First-principles data

gaseous CH2ClCH2Cl, name: 1,2-dichloroethane by binary-encounter-Bethe (BEB) theory on Hartree-Fock orbitals with an ωB97M-V threshold (remark: not checked against measurements) → electron energy at the peak of the ionisation cross section 74 eV
XeF₂ on the OH/H-terminated Si₀.₅Ge₀.₅(100) surface (OH on each dimer's Si, H on its Ge, on alternate sides of the row), undissociated, 0.82 molecules/nm² by HSE06-D3//r2SCAN+rVV10 (remark: not checked against measurements; one random arrangement of the alloy; at best metastable, as a reacted form is lower in r2SCAN+rVV10) → adsorption energy, defined as E(adsorbate/surface) − E(surface) − E(free adsorbate) -0.43 eV
Pt(110) at zero adsorbate coverage, removal of one surface atom as Pt(g), surface area of 0.87 nm² per cell by RPBE//r2SCAN+rVV10 (remark: not checked against measurements; an upper bound; its electronic state is in doubt; r2SCAN+rVV10's magnetism here may be an artefact) → removal energy at the easiest site found, with any ligands taken from the surface 4.68 eV
amorphous InGaZnO4, reaction Zn-O + H2O → Zn-OH + H-O of one molecule with one Zn-O bond, at one 1.98 Å bond picked as typical, with the attacked Zn bonded to 4 O, and the leaving O to 3 Zn and 1 In at angles of 86°, 109° and 114° to the bond by PBE0-D3(BJ) on r2SCAN+rVV10 geometries (remark: a learned potential made the glass; the molecule falls apart with no barrier) → calculated zone-center band gap of the reacted supercell 3.14 eV
tetragonal-phase (P4mm) BaTiO₃(001) with SrO-terminated SrRuO₃(001) top and bottom contacts shorted together, 25-cation-layer film, TiO₂ termination, SrRuO₃ (cubic perovskite) strained to the film lattice, abrupt monodomain model by r2SCAN+rVV10 (remark: not checked against measurements; a band edge is near the Fermi level in r2SCAN+rVV10, so carriers may spill into the film) → out-of-plane zero-field polarization of the structure at the film center 26.8 μC/cm², electric flux density D at mid-thickness of the film 25.9 μC/cm²
clean 2×1-reconstructed Si(001) surface with one P impurity just beneath the reaction site, reaction SiH4(g) → SiH3* + H* (dissociative adsorption) at the two atoms of one dimer (bare Si and bare Si), A = 2.36 nm² per surface cell by transition-state theory on r2SCAN+rVV10 (remark: this method missed its lab check on barriers) → log10 k (s⁻¹) for barrier crossing from the adsorbed state, 800 °C 10.9, log10 k (s⁻¹) for barrier crossing from the adsorbed state, 1000 °C 11.0
aqueous equilibrium [TaO(OH)3(H2O)2] + H3P2O7⁻ + H⁺ ⇌ [Ta(H2P2O7)(OH)3(H2O)] + 2 H2O, ligand, in any protonation state: pyrophosphate by PBE0-D3(BJ)/SMD//B3LYP-D4 with 12 explicit outer waters (remark: not checked against measurements, and ωB97M-V/SMD's mean absolute error on binding constants is 1.8 log units; a species often fell apart among outer waters) → base-10 logarithm of the equilibrium constant at 25 °C 5.6
the gas-phase dissociation SiHClI → SiHI + Cl by B2GP-PLYP-D3(BJ)//ωB97X-D3(BJ) (remark: not checked against measurements) → D_0 3.33 eV
the gas-phase reaction InH3 + NH3 → InH2(NH2) + H2 by r2SCAN-D4//PBE0-D3(BJ) (remark: not checked against measurements) → reaction enthalpy ΔHr at T = 298 K -13.6 kJ/mol
gas-phase dissociation MoCl5(SMe2) → MoCl5 + Me2S by r2SCAN-D4//ωB97X-D3(BJ) (remark: not checked against measurements) → D_0 0.86 eV
F on O's site in amorphous In-Ga-Zn oxide (In:Ga:Zn = 1:2:1), at an O site originally bonded to Ga at 1.85 Å, Ga at 1.86 Å, In at 2.22 Å by HISS (remark: a learned potential made the glass; not checked against measurements; one site in one model) → O vacancy filling energy relative to ½F₂ (q = 0 empty, q = +1 filled, EF at the CBM, negative if exothermic) -4.88 eV, O vacancy filling energy relative to ½F₂ (q = +2 empty, q = +1 filled, EF at the CBM, negative if exothermic) -4.86 eV
oxygen vacancy near the a-Al₂O₃/a-In₃GaZn₂O₈ interface, 0.6 Å deep in the a-In₃GaZn₂O₈ layer measured from interface 2, bonded to 1 Al, 1 Ga and 1 In by TASK (remark: one site in one model; a metastable level in HSE06; the glass itself may hold the carrier; the same calculation in HSE06 missed its lab check) → thermodynamic charge-state transition energy (+1/0) measured from the valence band top of amorphous In₃GaZn₂O₈ 1.15 eV
oxygen transfer from adsorbed MoOCl₃ to the Si-terminated (10-11) surface of hexagonal MoSi₂ to form adsorbed MoCl₃ by optB88-vdW//rev-vdW-DF2 (remark: the same calculation in rev-vdW-DF2 missed its lab check; the surface itself rearranges) → forward activation barrier from the adsorbed reactant 0.80 eV, transition-state level on the energy profile, with the gas-phase reactant as zero -2.37 eV
strontium–antimony neutral-atom pair in isolation, μ < 0 if Sb is δ−, lowest-energy electronic solution found by scalar-relativistic r2SCAN → dipole moment at a separation of 2.2 Å -6.80 D, dipole moment at a separation of 2.4 Å -8.61 D, dipole moment at a separation of 2.6 Å -7.27 D, dipole moment at a separation of 2.8 Å -7.80 D
wolfram in Im-3m, Ni on W's site at the 1/2⟨111⟩ 71° mixed dislocation, dislocation with b = 1/2⟨111⟩ lying along ⟨111⟩ in the (110) slip plane, defect–image distance 8.2 Å along the line by RPBE on PBEsol geometries (remark: the same calculation in r2SCAN missed its lab check) → defect–dislocation interaction energy, with attraction counted as positive 1.46 eV
anatase TiO2 in I41/amd, P on Ti's site by r²SCAN → net atomic charge of P from Bader analysis, defect charge state +1 3.76 e
W at the coincidence interface of Mo(110) with Ru(0001), one solute atom per 1.05 nm², matched at 15:16 surface cells, rotated by 24.7°, Ru strained by 3% and 0.9% by RPBE (remark: not checked against measurements; an idealized interface, with no sites tried inside the Ru) → E_seg,min (from a bulk Mo substitutional site, negative if bound) 0.01 eV
In-Ga-Zn oxide (amorphous, 1:1:2 metal atomic ratio), O atom (bonded to 1 In, 1 Ga and 2 Zn at 1.88 to 2.33 Å), quenched sample no. 4, free of defects by LAK on r2SCAN geometries (remark: such values missed their lab check; a learned potential made the glass) → ¹⁷O NMR quadrupolar coupling parameter C_Q -2.75 MHz
SiCl₄ on a TiN(111) slab whose next N layer is fully exchanged for O, undissociated, 1.08 molecules/nm² by r2SCAN+rVV10 (remark: an idealized termination) → shortest nonbonded distance from Cl of the adsorbed species to Ti of the substrate surface 3.85 Å, largest change in Si–Cl bond distance upon adsorption 0.001 Å
gas-phase dissociative ionization e⁻ + MoCp(OMe)2 → MoCp(OMe)⁺ + OCH3 + 2 e⁻ by PBE0-D3(BJ)//ωB97X-D3(BJ) (remark: not checked against measurements) → thermochemical threshold at 0 K 8.93 eV
SiHF(a) → SiH(a) + F(a) on the Mo(321) facet by harmonic transition-state theory on RPBE//rev-vdW-DF2 → log10 of the forward rate constant in s⁻¹ at 200 °C 7.1, log10 of the forward rate constant in s⁻¹ at 300 °C 8.1, log10 of the forward rate constant in s⁻¹ at 400 °C 8.7, log10 of the reverse rate coefficient in s⁻¹ per surface site at 300 °C, for unit coverages of the reacting species 4.2
alpha-quartz silicon dioxide, C(O), spin-1 center in the 0 charge state, symmetry close to C1 by r2SCAN on HSE06 geometries (remark: such values missed their lab check; not corrected for spin contamination) → spin-spin contribution to the zero-field splitting D 24591 MHz, magnitude of the spin-spin contribution to the fine-structure parameter E 253 MHz
gas-phase dissociation SnMe3(dmae) → SnMe3 + dmae, dmae: 2-dimethylaminoethoxo by r2SCAN-D4//ωB97X-D3(BJ) (remark: not checked against measurements) → D_0 3.17 eV
CH₃NCH(a) → CH₃N(a) + CH(a) at the Si-terminated CoSi₂(111) surface by rev-vdW-DF2 (remark: this method missed its lab check) → forward activation barrier from the adsorbed reactant 1.47 eV
amorphous Ga-Zn-O with Ga:Zn = 2:1, O atom (neighbours Ga at 1.84 Å (which has 4 O), Ga at 1.84 Å (4 O), Zn at 2.05 Å (4 O); 2.13 Å from the defect) at an O vacancy (charge +2; the missing O was bonded to 1 Ga and 2 Zn; nearest metals Ga at 1.9 Å, Zn at 2.9 Å, Ga at 2.9 Å, Zn at 3.0 Å and Zn at 3.1 Å) by r2SCAN ΔSCF (remark: not checked against measurements; a learned potential made the glass; without the cell's charged background, about 0.2 eV higher per unit of positive charge) → O 1s XPS binding energy shift vs. the mean over O atoms in the defect-free film 0.26 eV
hexagonal HfRuP by LAK (remark: not checked against measurements; the lattice has imaginary phonons at 295 K in one or more functionals) → specific Sharvin conductance, (0001) plane 0.706 ×10¹⁵ S/m², specific Sharvin conductance, (10-10) plane 0.280 ×10¹⁵ S/m², specific Sharvin conductance, (11-20) plane 0.281 ×10¹⁵ S/m², specific Sharvin conductance, (10-11) plane 0.619 ×10¹⁵ S/m², orientation-averaged ballistic conductance per unit area 0.463 ×10¹⁵ S/m²
ZrO₂ (polar orthorhombic Pca2₁) doped with Sr on 3.12% of the cation sublattice and charge-balanced by vacancies on 1.56% of O sites, (001) film with εxx = εyy = +1% in the film plane, one Zr₃₁SrO₆₃ SQS supercell, all polar units switched together via the tetragonal phase by PBEsol (remark: not checked against measurements; the tetragonal structure is distorted) → energy offset of the reversed-polarization state from the starting state, without dopant migration 19.6 meV per formula unit, half of the polarisation reversal 2P_s along the c-axis 45.7 μC/cm²
removal of one fluorine atom from an isolated PF₃ molecule to leave PF₂ by B2GP-PLYP-D3(BJ)//ωB97X-D3(BJ) (remark: not checked against measurements) → D_0 5.52 eV
the reaction Al(dmap)* → Al* + dmap* on Cu(111), dmap: 1-dimethylamino-2-propoxide by harmonic transition-state theory on rev-vdW-DF2 (remark: this method missed its lab check on barriers; the saddle has no imaginary mode on a rigid slab; DFT didn't follow the whole path) → log10 of the forward rate constant in s⁻¹ at 200 °C -9.2, log10 of the forward rate constant in s⁻¹ at 300 °C -5.5, log10 of the forward rate constant in s⁻¹ at 400 °C -2.8, log10 of the reverse rate coefficient in s⁻¹ per surface site at 300 °C, for unit coverages of the reacting species 10.1
a-Si₃N₄ with an areal density of 4.3 per nm² for NH₂ and 4.3 per nm² for NH, reaction SiMe2Cl2 → SiC2H6Cl* + Cl* (SiMe2Cl2 = dichlorodimethylsilane), A = 1.16 nm² per cell by r2SCAN+rVV10 (remark: not checked against measurements; its edge-sharing tetrahedra may be unusually reactive; one patch of a glass that a learned potential made; the slab has a lower form) → ΔE_rxn (separated reactants → adsorbed products) -0.83 eV
diamond-cubic germanium in Fd-3m, Ag(Ge), net spin moment: 1 μB for charge -2, 0 μB for charge -3 by HISS (remark: such barriers missed their lab check, and real ones can be far lower) → ΔEb for electron capture, q = -2 (classical, from potential energy curves along the configuration coordinate) 0.01 eV, Marcus barrier for electron capture in charge state -2 0.00 eV, Marcus activation energy for hole capture by the defect in charge state -3 1.55 eV
the gas-phase abstraction Si(CH3)4 + OH → Si(CH2)(CH3)3 + H2O by ωB97X-D3(BJ) → C–H bond distance (reacting bond, first reactant) 1.10 Å, first-reactant Mayer bond order for the C–H bond that undergoes reaction 0.93, Hirshfeld charge of the reaction-site C atom in the first reactant -0.24 e